DFT results

Ti<sub>10</sub>CuSb<sub>5</sub> (titanium copper antimonide) (space group I422, #97); r2SCAN meta-GGA; imaginary part of the dielectric constant due to interband transitions at 0.5 eV: 70; imaginary part of the dielectric constant due to interband transitions at 0.75 eV: 48; imaginary part of the dielectric constant due to interband transitions at 1 eV: 35; imaginary part of the dielectric constant due to interband transitions at 1.25 eV: 28; imaginary part of the dielectric constant due to interband transitions at 1.5 eV: 21; imaginary part of the dielectric constant due to interband transitions at 2 eV: 13
Ca<sub>2</sub>Pd<sub>5</sub>Zn<sub>2</sub>Sb (calcium palladium zinc antimonide) (space group P4/mbm, #127); r2SCAN meta-GGA; imaginary part of the dielectric constant due to interband transitions at 3 eV: 9.4; imaginary part of the dielectric constant due to interband transitions at 5 eV: 6.2